Calculated properties

Task: estimate the r²SCAN+rVV10 result for the etch step *RhF3 + *F → RhF4(g) (the Rh is an adatom, and takes F from the terrace) on Rh(111) with 1.0 F/nm² on the terrace (surface area of 0.99 nm² per cell) (remark: not checked against measurements; r2SCAN+rVV10's magnetism here may be an artefact; the initial surface has a lower form).
Answer: ΔE to the adsorbed final state, prior to desorption -0.32 eV and E$_{rxn}$ to the adsorbed product (lowest-energy configuration found) -0.55 eV

Q: What does ωB97X-D3(BJ) give for the transition state of the gas-phase protolysis Pt(CH3)2(cod) + PH3 → Pt(CH3)(PH2)(cod) + CH4 (singlet path, step 1 of 2; cod: 1,5-cyclooctadiene)?
A: The H–C separation for the bond created by the reaction is 2.55 Å and the MBO of the H–C bond that forms in the reaction is 0.00.

Q: What does r²SCAN with semicore states give for an In atom (bonded to 5 O at 2.08 to 2.25 Å) in amorphous In-Ga-Zn oxide (In:Ga:Zn = 10:1:1) (defect-free, quenched sample 5) (remark: such values missed their lab check, which had only other elements; a learned potential made the glass)?
A: The ¹¹⁵In C_Q is 341 MHz.

Q: What does LAK on r²SCAN geometries give for an In atom (bonded to 6 O at 2.05 to 2.48 Å) in amorphous oxide with a metal composition of In:Ga:Zn = 2:1:3 (non-defective cell, melt-quench realization 7) (remark: such values missed their lab check, which had only other elements; a learned potential made the glass)?
A: The ¹¹⁵In C_Q is -351 MHz.

Q: What does HSE06 give for near-interfacial V_O in an amorphous La$_{2}$O$_{3}$/SiO$_{2}$ bilayer, both layers amorphous (0.5 angstroms inside the La$_{2}$O$_{3}$ (amorphous) from interface 1) (remark: one site in one model; this method missed its lab check)?
A: The ε(+1/0) − E$_{VBM}$, a-La$_{2}$O$_{3}$ is 2.14 eV.

Task: estimate the HISS result for a Ga vacancy with added 3 H near the interface of Al2O3 on GaN(0001) (0.8 Å into the GaN from interface 1, the Ga face, (0001), of GaN against Al2O3) (remark: one site in one model; includes a wider rearrangement of the stack; not checked against measurements).
Answer: dissociation energy into 3 free H atoms, Fermi level at the CBM of GaN 8.64 eV

Task: estimate the r²SCAN+rVV10 result for Pt$_{\mathrm{Mg}}$ in ordered Mg$_{0.75}$Cd$_{0.25}$Te in P$\bar{4}$3m (ordered alloy) (remark: the spin is unsure).
Answer: no. of unpaired electrons for defect charge -1 1, no. of unpaired electrons for defect charge -2 0.0 and on-site magnetic moment of Pt in the -1 charge state, integrated over the PAW sphere 0.48 μ_B

Q: What does r²SCAN+rVV10 give for polar orthorhombic (Pca21) Hf0.5Zr0.5O2 with Mg on 3.12% of the cation sites and Ta on 6.25% of the cation sites (stress-free, one quasi-random Zr15Hf14Ta2MgO64 cell, uniform polarization reversal with oxygen crossing the cation planes, through Pbcm) (remark: this method missed its lab check; real films switch at far lower fields)?
A: The E$_{c}$,int from the path's maximum slope, forward direction is 15.3 MV/cm and the intrinsic coercive field from the maximum slope of the switching path, backward is 15.4 MV/cm.